wurtzite ZnO with 8.33% Li and 8.33% Al on the cation sublattice, σ = 0, single SQS configuration, Zn40Li4Al4O48
functional: LDA
remark: the same calculation in r2SCAN+rVV10 missed its lab check
high-frequency relative permittivity ε∞ perpendicular to c: 4.52
ε∞,∥: 4.57

wurtzite GaN with Y on 16.7% of the cation sites, (0001) film at +2% biaxial strain, one quasi-random Ga40Y8N48 cell
functional: LDA
remark: the same calculation in r2SCAN+rVV10 missed its lab check
high-frequency relative permittivity ε∞ perpendicular to c: 6.27
ε∞,∥: 6.27

wurtzite Al0.75Sc0.25N with As on 2.08% of the anion sites, stress-free, one quasi-random Al36Sc12N47As cell
functional: r²SCAN
remark: the same calculation in r2SCAN+rVV10 missed its lab check
high-frequency relative permittivity ε∞ perpendicular to c: 4.89
ε∞,∥: 5.17

wurtzite ZnO with Li on 25% of the cation sites and Ga on 25% of the cation sites, stress-free, one quasi-random Zn24Li12Ga12O48 cell
functional: HSE06
remark: the same calculation in r2SCAN+rVV10 missed its lab check
high-frequency relative permittivity ε∞ perpendicular to c: 3.41
ε∞,∥: 3.46

wurtzite ZnO doped with 8.33% Be on the cation sites, σ = 0, single SQS configuration, Zn44Be4O48
functional: LDA
remark: the same calculation in r2SCAN+rVV10 missed its lab check
high-frequency relative permittivity ε∞ perpendicular to c: 4.67
ε∞,∥: 4.76

wurtzite GaN doped with 50% Sc on the cation sites, film orientation (0001), -1% biaxial strain, Ga24Sc24N48 simulation cell, one quasi-random structure
functional: r²SCAN+rVV10
remark: this method missed its lab check
high-frequency relative permittivity ε∞ perpendicular to c: 5.85
ε∞,∥: 6.08

wurtzite AlN doped with 8.33% Yb on the cation sites, σ = 0, single SQS configuration, Al44Yb4N48
functional: HSE06
remark: the same calculation in r2SCAN+rVV10 missed its lab check
high-frequency relative permittivity ε∞ perpendicular to c: 4.32
ε∞,∥: 4.50

wurtzite GaN, (0001) film at 0% biaxial strain
functional: LDA
remark: the same calculation in r2SCAN+rVV10 missed its lab check
high-frequency relative permittivity ε∞ perpendicular to c: 5.64
ε∞,∥: 5.82

wurtzite GaN doped with 50% Y on the cation sites, σ = 0, single SQS configuration, Ga24Y24N48
functional: PBEsol
remark: the same calculation in r2SCAN+rVV10 missed its lab check
high-frequency relative permittivity ε∞ perpendicular to c: 6.67
ε∞,∥: 6.82

wurtzite GaN with 25% Ca and 25% Si on the cation sublattice, σ = 0, single SQS configuration, Ga24Ca12Si12N48
functional: r²SCAN+rVV10
remark: this method missed its lab check
high-frequency relative permittivity ε∞ perpendicular to c: 5.25
ε∞,∥: 5.28

wurtzite GaN doped with 25% Sb on the cation sites, σ = 0, single SQS configuration, Ga36Sb12N48
functional: r²SCAN
remark: the same calculation in r2SCAN+rVV10 missed its lab check
high-frequency relative permittivity ε∞ perpendicular to c: 7.98
ε∞,∥: 8.42

wurtzite AlN doped with 8.33% Sc on the cation sites, film orientation (0001), -2% biaxial strain, Al44Sc4N48 simulation cell, one quasi-random structure
functional: PBEsol
remark: the same calculation in r2SCAN+rVV10 missed its lab check
high-frequency relative permittivity ε∞ perpendicular to c: 4.73
ε∞,∥: 4.99

wurtzite GaN doped with 16.7% Er on the cation sites, σ = 0, single SQS configuration, Ga40Er8N48
functional: LDA
remark: the same calculation in r2SCAN+rVV10 missed its lab check
high-frequency relative permittivity ε∞ perpendicular to c: 6.07
ε∞,∥: 6.20

wurtzite GaN with Sc on 66.7% of the cation sites, stress-free, one quasi-random Sc32Ga16N48 cell
functional: r²SCAN
remark: the same calculation in r2SCAN+rVV10 missed its lab check
high-frequency relative permittivity ε∞ perpendicular to c: 6.21
ε∞,∥: 6.75

wurtzite GaN doped with 16.7% In on the cation sites, film orientation (0001), 0% biaxial strain, Ga40In8N48 simulation cell, one quasi-random structure
functional: PBEsol
remark: the same calculation in r2SCAN+rVV10 missed its lab check
high-frequency relative permittivity ε∞ perpendicular to c: 6.29
ε∞,∥: 6.50

wurtzite GaN doped with 16.7% B on the cation sites, film orientation (0001), +3% biaxial strain, Ga40B8N48 simulation cell, one quasi-random structure
functional: r²SCAN+rVV10
remark: this method missed its lab check
high-frequency relative permittivity ε∞ perpendicular to c: 5.61
ε∞,∥: 5.52

wurtzite AlN with Mg on 12.5% of the cation sites and Hf on 12.5% of the cation sites, with the dopants filling adjacent basal planes in turn, stress-free, Al36Mg6Hf6N48 cell
functional: r²SCAN+rVV10
remark: this method missed its lab check
high-frequency relative permittivity ε∞ perpendicular to c: 4.71
ε∞,∥: 4.77

wurtzite ZnO with 16.7% Li and 16.7% Y on the cation sublattice, σ = 0, single SQS configuration, Zn32Li8Y8O48
functional: LDA
remark: the same calculation in r2SCAN+rVV10 missed its lab check
high-frequency relative permittivity ε∞ perpendicular to c: 4.29
ε∞,∥: 4.35

wurtzite ZnO with 25% Na and 25% Ga on the cation sublattice, σ = 0, single SQS configuration, Zn24Na12Ga12O48
functional: r²SCAN
remark: the same calculation in r2SCAN+rVV10 missed its lab check; the gap is narrow, which makes responses unsure
high-frequency relative permittivity ε∞ perpendicular to c: 3.84
ε∞,∥: 3.91

wurtzite GaN doped with 8.33% In on the cation sites, σ = 0, single SQS configuration, Ga44In4N48
functional: LDA
remark: the same calculation in r2SCAN+rVV10 missed its lab check
high-frequency relative permittivity ε∞ perpendicular to c: 5.84
ε∞,∥: 6.02

wurtzite GaN with 12.5% Sr and 12.5% Ge on the cation sublattice, σ = 0, single SQS configuration, Ga36Sr6Ge6N48
functional: r²SCAN+rVV10
remark: this method missed its lab check
high-frequency relative permittivity ε∞ perpendicular to c: 5.83
ε∞,∥: 5.90

wurtzite GaN with 8.33% Zn and 8.33% Ti on the cation sublattice, film orientation (0001), +2% biaxial strain, Ga40Zn4Ti4N48 simulation cell, one quasi-random structure
functional: PBEsol
remark: the same calculation in r2SCAN+rVV10 missed its lab check
high-frequency relative permittivity ε∞ perpendicular to c: 6.46
ε∞,∥: 6.74

wurtzite AlN with 16.7% Zn and 16.7% Ti on the cation sublattice, film orientation (0001), +1% biaxial strain, Al32Zn8Ti8N48 simulation cell, one quasi-random structure
functional: r²SCAN+rVV10
remark: this method missed its lab check
high-frequency relative permittivity ε∞ perpendicular to c: 5.30
ε∞,∥: 5.62

wurtzite GaN with 8.33% Zn and 8.33% Ge on the cation sublattice, σ = 0, single SQS configuration, Ga40Zn4Ge4N48
functional: LDA
remark: the same calculation in r2SCAN+rVV10 missed its lab check
high-frequency relative permittivity ε∞ perpendicular to c: 5.81
ε∞,∥: 6.03